DFT results

transition-state theory on rev-vdW-DF2//r2SCAN+rVV10 predicts that HfCl4 adsorbed on a full inhibitor layer of acetylacetone (enol) (bound by Hacac + OH* → C5H7O2* + H2O; 3.3 per nm²) on amorphous HfO2 with 6.7×10¹⁴ OH/cm² (1.19 nm² slab cell, gas phase at 10 Pa) (remark: not checked against measurements; one patch of a glass that a learned potential made; the adsorbed precursor has a lower state, perhaps behind a barrier; with estimated vibrations) has a log10 of the equilibrium fractional coverage of the molecular (non-dissociated) precursor state at 250 °C, ignoring its reactions of -11.0.

transition-state theory on optB88-vdW//r2SCAN+rVV10 predicts that tetrakis(dimethylamido)molybdenum adsorbed on β-Si3N4(0001) surface with OH and NH densities of 6.0 and 6.0 nm⁻², respectively (1.50 nm² slab cell, gas phase at 10 Pa) (remark: not checked against measurements; the slab has a lower form) has a log10 of the equilibrium fractional coverage of the molecular (non-dissociated) precursor state at 250 °C, ignoring its reactions of -4.3.

transition-state theory on r2SCAN+rVV10 predicts that Hf(NO3)4 adsorbed on a full inhibitor layer of butanethiol (bound by BuSH → C4H9* + S* + ½ H2; 2.7 per nm²) on bare W(110) surface (1.48 nm² slab cell, gas phase at 10 Pa) (remark: not checked against measurements; the adsorbed precursor is ionized, so this holds only at about one per cell; with estimated vibrations) has a log10 of the equilibrium fractional coverage of the molecular (non-dissociated) precursor state at 250 °C, ignoring its reactions of -5.1.

transition-state theory on optB88-vdW//r2SCAN+rVV10 gives MoCl5 adsorbed on a full inhibitor layer of butyltrihydroxysilane (bound by Si(nBu)(OH)3 + H* → SiC4H11O2* + H2O; 2.8 per nm²) on amorphous SiO2 with 4.1×10¹⁴ OH/cm² (1.45 nm² slab cell, gas phase at 10 Pa) (remark: not checked against measurements; one patch of a glass that a learned potential made; the slab has a lower form; with estimated vibrations) a log10 of the equilibrium fractional coverage of the molecular (non-dissociated) precursor state at 400 °C, ignoring its reactions of -4.2.

transition-state theory on HSE06-D3(BJ)//r2SCAN+rVV10 predicts that aniline adsorbed on Si(100)-(2×1) with one Si–NH2 and one Si–H per dimer and all Si–NH2 sites along the same edge of the row (1.18 nm² slab cell, gas phase at 10 Pa) (remark: not checked against measurements) has a log10 of the equilibrium fractional coverage of the molecular (non-dissociated) precursor state at 250 °C, ignoring its reactions of -6.5.

transition-state theory on optB88-vdW//r2SCAN+rVV10 predicts that MoO2Cl2 adsorbed on a full inhibitor layer of acetic acid (bound by AcOH → C2H3O* + O* + ½ H2; 3.9 per nm²), less one molecule per cell, on bare Mo(110) surface (1.54 nm² slab cell, gas phase at 10 Pa) (remark: not checked against measurements; with estimated vibrations) has a log10 of the equilibrium fractional coverage of the molecular (non-dissociated) precursor state at 400 °C, ignoring its reactions of 0.0.

transition-state theory on optB88-vdW//r2SCAN+rVV10 gives MoCl5 adsorbed on a full inhibitor layer of butanethiol (bound by BuSH → C4H9S* + ½ H2; 5.6 per nm²), less one molecule per cell, on bare TiN(100) slab (1.78 nm² slab cell, gas phase at 10 Pa) (remark: not checked against measurements; the adsorbed precursor is ionized, so this holds only at about one per cell; the reference layer relaxed to a lower form; with estimated vibrations) a log10 of the equilibrium fractional coverage of the molecular (non-dissociated) precursor state at 400 °C, ignoring its reactions of -5.3.

transition-state theory on r2SCAN+rVV10 gives trichloro(cyclopentadienyl)hafnium adsorbed on a full inhibitor layer of aniline (bound by aniline → C6H6N* + ½ H2; 1.9 per nm²), less one molecule per cell, on bare Ru(0001) surface (1.57 nm² slab cell, gas phase at 10 Pa) (remark: not checked against measurements; with estimated vibrations) a log10 of the equilibrium fractional coverage of the molecular (non-dissociated) precursor state at 250 °C, ignoring its reactions of 0.0.